First-principles data

compound  symmetry  functional  electron effective mass [m_e]
CaSnNb2O8  I-4m2  DFT-r2SCAN  0.93
BeO2 (beryllium peroxide)  Pa-3  DFT-HSE06  1.42
CF4 (carbon tetrafluoride)  C2/c  PBEsol+D3(BJ)  0.68
Sn3PtS2Se6  P2/m  optB88-vdW  0.44
MgSc2SiO6  R-3  DFT-r2SCAN  1.89
PbAg2C2O6  P-3  r2SCAN+rVV10  1.27
TiSSe  I212121  DFT-r2SCAN  1.22
C6H7NS3  P21/m  HISS  1.61